GGA-PBEsol run on PbGeSi₁₄ in #111, neutral vacant Si site (Va_Si) (site 3 of 5), 32-atom cell, from the pure elements finished: formation energy = 2.66 eV
LDA run on C in #69, neutral vacancy (Va_C), 24-atom cell, from the pure elements (remark: doubtful: it includes the strain energy of another functional's geometry) finished: formation energy = 8.24 eV; vs experiment: C (graphite, P63/mmc): vacancy formation energy 7 eV (for C)
PBE+D4 run on ordered Cd₀.₂₅Zn₀.₇₅O in #156, neutral vacant O site (Va_O) (site 3 of 4), 32-atom cell, from the pure elements (remark: doubtful: it includes the strain energy of another functional's geometry) finished: formation energy = 3.82 eV
GGA-PBEsol run on thorium scandium arsenide ThSc₃As₄ in #221, neutral vacant Sc site (Va_Sc), 32-atom cell, from the pure elements finished: formation energy = 4.23 eV
r²SCAN run on chalcopyrite AgInSe₂ in #122, neutral vacant In site (Va_In), 32-atom cell, from the pure elements finished: formation energy = 4.02 eV
r2SCAN+D3(BJ) run on Y₂GeSiO₇ in #8, neutral Si-on-Ge antisite defect (Si_Ge), 55-atom cell, from the pure elements (remark: doubtful: it includes the strain energy of another functional's geometry) finished: formation energy = -3.72 eV
vdW-DF-cx run on tantalum niobium phosphide TaNb₂P₃ in #187, neutral P-on-Nb antisite defect (P_Nb), 24-atom cell, from the pure elements (remark: doubtful: it includes the strain energy of another functional's geometry) finished: formation energy = 4.46 eV
MACE-MPA-0 (machine-learned potential) run on calcium palladium germanide Ca₂Pd₃Ge in #166, neutral vacant Ca site (Va_Ca), 24-atom cell, from the pure elements finished: formation energy = 1.50 eV
PBE+D3(BJ) run on HfZrS4 in P-3m1, neutral S vacancy (site 4 of 4), 36-atom cell, from the pure elements finished: formation energy = 4.09 eV
PBE+D3(BJ) run on InGa₇Se₇S in #156, neutral vacant Se site (Va_Se) (site 4 of 7), 48-atom cell, from the pure elements finished: formation energy = 2.87 eV
MACE-MPA-0 (machine-learned potential) run on scandium gallium aluminum nitride Sc₃GaAlN₅ in #8, neutral vacant Sc site (Va_Sc) (site 2 of 3), 30-atom cell, from the pure elements finished: formation energy = 7.07 eV
LDA run on tantalum tungsten molybdenum selenide TaWMo₂Se₈ in #25, neutral vacant Se site (Va_Se) (next to 2 Mo and 1 Ta), 24-atom cell, from the pure elements (remark: doubtful: it includes the strain energy of another functional's geometry) finished: formation energy = 3.01 eV
PBEsol+D3 run on gallium phosphide GaP, neutral vacant Ga site (Va_Ga), 32-atom cell, Ga-rich (remark: doubtful: it includes the strain energy of another functional's geometry) finished: formation energy = 4.40 eV
SevenNet-l3i5 (machine-learned potential) run on L10 NiZn in P4/mmm, neutral Ni vacancy, 32-atom cell, Ni-rich finished: formation energy = 0.76 eV
PET-OMat-S+D3(BJ) (machine-learned potential) run on gallium aluminum nitride Ga₅AlN₆ in #8, neutral Al-on-Ga antisite defect (Al_Ga) (site 3 of 5), 24-atom cell, from the pure elements finished: formation energy = -1.83 eV
GGA-PBE run on RbAlSiO4 in P63, neutral Rb vacancy, 42-atom cell, from the pure elements finished: formation energy = 4.59 eV